Computed values

When ordered Ta0.5Nb0.5P in No. 187 (+2.25% biaxial strain in (0001), no Poisson relaxation) is calculated with revPBE (remark: doubtful), the density of states N(E) averaged over approximately E_F ± 0.2 eV is 0.195 states/eV per atom.
When SrBaZr2O6 in No. 123 (-0.75% [100] uniaxial strain) is calculated with rigid-ion Morse (force field), the strain energy E_s is 0.954 meV atom⁻¹ and the σ (uniaxial, tension positive) is -2.832 GPa.
We ran GGA-PBE on pyrochlore silver tantalate in No. 227 (+2.4% isotropic strain within the (110) plane) and found that its m_e* is 0.41 m₀.
When Si2GeN4 in No. 11 (-1.2% isotropic strain within the (100) plane) is calculated with GFN1-xTB (tight binding), the V/N is 11.7 Å^3/atom.